{"formula": "Ni(CH3)Cl adsorbate on the Al/Ni-terminated NiAl(110) facet", "xc": "rev-vdW-DF2", "d(Ni–Cl) in the adsorbate [Å]": 2.18}